PBE predicts that cubic GdMgRh2 (Fm-3m, No. 225) has an enthalpy of formation of -0.64 eV per atom.